Q: What does LAK on r2SCAN geometries give for an O atom (bonded to 1 In and 2 Zn; 3.54 Å from the defect) at an O vacancy holding one H (charge -1; as H on metal; the missing O was bonded to 2 In and 1 Zn; nearest metals In at 1.4 Å, In at 2.4 Å, Zn at 2.6 Å, Ga at 3.1 Å and In at 3.7 Å) in InGaZnO<sub>4</sub> in a low-density amorphous state at 4.75 g/cm³ (remark: such values missed their lab check; a learned potential made the glass; metals trap two of the electrons, and in HSE06 such forms are almost never as stable as charge +1)?
A: The quadrupole coupling C_Q of ¹⁷O is -4.24 MHz.

Task: estimate the DFT (r2SCAN) result for an O atom (bonded to 2 Ga and 1 Zn; 2.83 Å from the defect) at interstitial H (charge +1; as a hydroxyl; nearest metals Ga at 2.4 Å, In at 2.5 Å, Zn at 2.8 Å, Ga at 2.9 Å and In at 3.4 Å) in amorphous multicomponent oxide with In, Ga and Zn cations in a mole ratio of 2:2:1 (remark: such values missed their lab check; a learned potential made the glass).
Answer: quadrupole coupling C_Q of ¹⁷O 3.76 MHz and field-gradient asymmetry η 0.78

Q: What does HSE06 on r2SCAN geometries give for an O atom (bonded to 2 In and 1 Ga; 3.61 Å from the defect) at an O vacancy holding one H (charge +1; as H on metal; the missing O was bonded to 2 In and 1 Ga; nearest metals In at 2.1 Å, In at 2.4 Å, Zn at 2.6 Å, Ga at 2.7 Å and Zn at 3.1 Å) in amorphous In-Ga-Zn oxide (In:Ga:Zn = 2:1:1) (remark: such values missed their lab check; a learned potential made the glass)?
A: The quadrupole coupling C_Q of ¹⁷O is 6.28 MHz.

Q: What does HSE06 on r2SCAN geometries give for an O atom (bonded to 3 In and 1 Zn; 3.12 Å from the defect) at an O vacancy (charge 0; the missing O was bonded to 2 In and 1 Zn; nearest metals In at 1.7 Å, Zn at 1.7 Å, In at 1.8 Å, Zn at 3.4 Å and Zn at 3.5 Å) in indium zinc oxide (amorphous, 1 In per 1 Zn) (remark: such values missed their lab check; a learned potential made the glass; the sign means little, as η is near 1)?
A: The quadrupole coupling C_Q of ¹⁷O is -2.19 MHz.

Task: estimate the DFT (r2SCAN) result for an O atom (bonded to 2 In, 1 Ga and 1 Zn; 2.67 Å from the defect) at an O vacancy holding two H (charge 0; as two H on metals; the missing O was bonded to 2 In and 1 Ga; nearest metals In at 1.8 Å, Ga at 2.1 Å, In at 2.4 Å, Ga at 3.1 Å and Zn at 3.4 Å) in amorphous multicomponent oxide with In, Ga and Zn cations in a mole ratio of 3:1:2 (remark: such values missed their lab check; a learned potential made the glass; includes a lasting rearrangement of the glass).
Answer: quadrupole coupling C_Q of ¹⁷O -2.21 MHz and field-gradient asymmetry η 0.68

Q: What does HSE06 on r2SCAN geometries give for an O atom (bonded to 1 In, 1 Ga and 1 Zn; 2.74 Å from the defect) at an O vacancy (charge 0; the missing O was bonded to 2 In and 1 Zn; nearest metals In at 1.6 Å, In at 2.3 Å, Ga at 2.8 Å, Zn at 2.9 Å and Ga at 3.4 Å) in amorphous multicomponent oxide with In, Ga and Zn cations in a mole ratio of 3:2:1 (remark: such values missed their lab check; a learned potential made the glass)?
A: The quadrupole coupling C_Q of ¹⁷O is 4.39 MHz.

Task: estimate the DFT (r2SCAN) result for an O atom (neighbours Ga at 1.89 Å (which has 4 O), In at 2.22 Å (5 O), In at 2.23 Å (5 O), In at 2.44 Å (6 O); 1.75 Å from the defect) at an O vacancy (charge +2; the missing O was bonded to 2 In and 1 Ga; nearest metals Ga at 2.0 Å, In at 2.0 Å, In at 2.9 Å, In at 3.4 Å and Ga at 3.5 Å) in amorphous In-Ga-Zn oxide (In:Ga:Zn = 1:2:1) (remark: such values missed their lab check; a learned potential made the glass; includes a lasting rearrangement of the glass).
Answer: quadrupole coupling C_Q of ¹⁷O 2.98 MHz and field-gradient asymmetry η 0.60

Q: What does DFT (r2SCAN) give for an O atom (bonded to 2 In and 1 Ga; 2.78 Å from the defect) at interstitial H (charge +1; as a hydroxyl; nearest metals In at 2.4 Å, Ga at 2.6 Å, In at 2.7 Å, In at 2.9 Å and Ga at 3.2 Å) in indium gallium oxide (amorphous, 3 In per 1 Ga) (remark: such values missed their lab check; a learned potential made the glass)?
A: The quadrupole coupling C_Q of ¹⁷O is 5.03 MHz and the field-gradient asymmetry η is 0.38.